DFT-PBEsol predicts that diffusion of the pair of substitutional Mn and a vacancy on Ni sites along the Σ3 (111)[1-10] symmetric tilt grain boundary in CsCl-type NiAl (remark: not checked against measurements) has a segregation energy from the same defect in bulk NiAl (negative if bound) of -0.28 eV.